Simulation summary

Q: What does PBE+D3(BJ) give for an isolated sheet of C2GeO4Si3 (space group C2) (2 layers) (remark: doubtful)?
A: The ionization potential is 6.20 eV.

Task: estimate the PBEsol result for WTaGeSi3 (space group P4mm).
Answer: cell length a 3.249 Å, unit-cell edge length c 8.088 Å, density 10.15 g/cm³, average distance from each atom to its closest neighbor 2.633 Å and Ta–neighbour distance averaged over the 10 closest atoms 2.696 Å

Task: estimate the LDA result for bismuth substituting for silicon (Bi_{Si}) in Hg6O7Si2 (space group C2/m) (1 in 4) (remark: doubtful: it includes the strain energy of another functional's geometry).
Answer: ΔE_sub 8.50 eV

Q: What does PBE give for HfTiZr2Si4O16 (space group C2)?
A: The density is 5.480 g/cm³, the average distance from each atom to its closest neighbor is 1.738 Å, the cell length a is 6.680 Å, the lattice constant b is 10.55 Å, the unit-cell edge length c is 6.680 Å and the β angle of the conventional unit cell is 90.02 degrees.

Task: estimate the PBEsol result for CrO4Re (space group P-43m).
Answer: cell length a 4.319 Å

Q: What does PET-OMat-S (machine-learned potential) give for BiGaRu2 (space group P21) (remark: without LO-TO splitting)?
A: The highest Γ-point phonon frequency is 229 1/cm.

Q: What does PBE0 give for AlGaN10Sc6Y2 (space group P1)?
A: The calculated band gap is 2.13 eV.

Task: estimate the PBE result for a neutral S vacancy in a sheet of ZrS2 (36-atom cell, Zr-rich) (remark: doubtful: it includes the strain energy of another functional's geometry).
Answer: formation energy E_f 0.43 eV

Q: What does PBE give for the (100) surface of AgCoGaO3 (space group Pmn21) (6.0 Å film) (remark: doubtful)?
A: The vacuum work function is 4.19 eV.

Task: estimate the PET-MAD-S 1.6+D3(BJ) (machine-learned potential) result for a sheet of AuScSSe (space group P3m1) (2 layers).
Answer: energy of cleavage 0.42 J/m^2

Q: What does PBE give for PbGe3TeSe3 (space group Cm) (remark: doubtful: the cell and its end members may not have kept one structure)?
A: The mixing energy relative to Ge4TeSe3 and Pb4TeSe3 in the R3m structure is 35.86 meV/atom.

Q: What does PW91 give for the (110) surface of chalcopyrite CdGeAs2 (space group I-42d) (16.8 Å film) (remark: doubtful: it includes the strain energy of another functional's geometry)?
A: The surface energy is 0.51 J/m^2.

In experiments on undoped SiC (2H, P63mc), the band gap is 3.2 eV.
Task: estimate the HSEsol result for neutral antisite carbon on the silicon sublattice (C_{Si}) in 2H-silicon carbide (space group P63mc) (36-atom cell).
Answer: calculated largest E_g near the Fermi energy 3.081 eV and calculated HOMO-LUMO energy gap ΔE_HL 3.081 eV

Q: What does HSEsol give for GeHfO7Sc2(010) surface (space group Cm) (13.2 Å film)?
A: The calculated direct band gap is 5.546 eV.

Q: What does vdW-DF-cx give for CaF8Mg3 (space group Pm-3m)?
A: The volume per atom is 11.2 Å³ per atom.

Task: estimate the r2SCAN result for C3Si5 (space group P-43m).
Answer: cell length a 4.645 Å

Q: What does r2SCAN give for HfRe2(10-10) surface (space group P63/mmc) (9.0 Å film)?
A: The DOS within ~0.2 eV of E_F is 0.841 states/eV per atom.

Q: What does r2SCAN give for AlGa2In2P5(11-20) surface (space group R3m) (4.0 Å film)?
A: The CBM depth below vacuum is 3.63 eV.

Q: What does rev-vdW-DF2 give for MgO2Pb (space group P4mm)?
A: The volume per atom is 18.0 Å³ per atom.

Q: What does HSEsol give for O5TaV(010) surface (space group P21/m) (7.5 Å film)?
A: The calculated direct band gap is 3.282 eV.

Q: What does PET-OMat-S+D3(BJ) (machine-learned potential) give for Mo2S3Te (space group Cm) (remark: without LO-TO splitting)?
A: The highest Γ-point phonon frequency is 442 1/cm.

Q: What does HSE06 give for AlInO3(11-20) surface (space group R3c) (7.8 Å film)?
A: The ionization potential is 7.52 eV.

Task: estimate the LDA result for AlGa(100) surface (space group Aem2) (9.1 Å film).
Answer: vacuum work function 4.21 eV

Q: What does PBEsol give for zinc substituting for indium (Zn_{In}) in α′-Ag3In (space group Pm-3m) (1 in 8)?
A: The cell length a is 4.121 Å, the mean dopant–neighbour distance over the 12 closest atoms is 2.868 Å and the relative change in volume per atom is -1.084 %.

Q: What does PBE give for a (100)-oriented surface of zirconium titanate (ZrTiO4) (space group Pmn21) (7.8 Å film)?
A: The ionization potential is 7.46 eV.

Task: estimate the PBEsol result for neutral interstitial bismuth (Bi_{i}) in BiLaO6Sc2 (space group R3) (30-atom cell).
Answer: max. displacement of host atoms 2.158 Å

Task: estimate the PBE result for AsIn3PSb (space group Cmc21).
Answer: P–neighbour distance averaged over the 6 closest atoms 2.844 Å

Task: estimate the PW91 result for MgO4SnZn (space group Imma).
Answer: volume per atom 11.8 Å³ per atom

Q: What does r2SCAN give for AlAs3BIn(100) surface (space group Imm2) (9.6 Å film)?
A: The surface energy is 0.60 J/m^2.

Q: What does PBE give for CoNiRu (space group P3m1)?
A: The DOS within ~0.2 eV of E_F is 1.416 states/eV per atom, the mean Fermi speed is 2.917 10⁵ m/s and the spin polarization near E_F is -18.89 %.

Task: estimate the PET-OMAD-S (machine-learned potential) result for a silicon substitutional (Si_{Ag}) in hcp silver (space group P63/mmc) (1 in 36).
Answer: ΔE_sub 0.50 eV

Q: What does PBE+D3(BJ) give for neutral interstitial cadmium (Cd_{i}) in CaCdF4 (space group R-3m) (24-atom cell, from the pure elements) (remark: doubtful: it includes the strain energy of another functional's geometry)?
A: The formation energy E_f is 3.72 eV.